DFT results

Compound; Theory; Remark; Energy of substitutional Ru relative to the lowest-energy Ru configuration there [eV]
transgranular (lattice) diffusion of Ru in fcc Rh; DFT (PBEsol); the same calculation in r2SCAN missed its lab check; 0.00